compound  space group  system  theory  remark  surface energy [J/m²]
Y3Rh2NiIn3  P-62m  (10-10) surface, 19.3 Å film  DFT (PBEsol)  -  1.49
ThPd2Ge2  I4/mmm, tetragonal  (100)-oriented surface, 6.4 Å slab  MS-PBEl  doubtful: it includes the strain energy of another functional's geometry  1.53
SnGe3Se3Te  R3m, rhombohedral  (11-20)-oriented surface, 6.1 Å slab  DFT-LDA  doubtful: it includes the strain energy of another functional's geometry  0.50
PtAg  R-3m  (10-11) surface, 4.8 Å film  MS-PBEl  doubtful: it includes the strain energy of another functional's geometry  1.39
K3H2F  Immm, orthorhombic  (100)-oriented surface, 7.7 Å slab  SevenNet-l3i5 (machine-learned potential)  -  0.39
YPt2GaSi  P4/nmm, tetragonal  (100)-oriented surface, 4.1 Å slab  r2SCAN meta-GGA  -  1.37
CuZnGaSe3  Cm, monoclinic  (010)-oriented surface, 5.9 Å slab  MS1  doubtful: it includes the strain energy of another functional's geometry  0.36
LaIrGe2  Cmcm, orthorhombic  (001)-oriented surface, 8.7 Å slab  HISS  doubtful: it includes the strain energy of another functional's geometry  1.22
CaRh2GeP  I4mm, tetragonal  (100)-oriented surface, 10.1 Å slab  MS0  doubtful: it includes the strain energy of another functional's geometry  1.43
MnFeHfSi2  I-4m2, tetragonal  (100)-oriented surface, 3.7 Å slab  HSE06 hybrid DFT  doubtful: it includes the strain energy of another functional's geometry  2.17
cobalt phosphosulphide  P21/c, monoclinic  (010)-oriented surface, 5.3 Å slab  r2SCAN+rVV10  -  1.71
TiVGe  I4/mmm, tetragonal  (001)-oriented surface, 20.8 Å slab  r2SCAN+D3(BJ)  -  2.21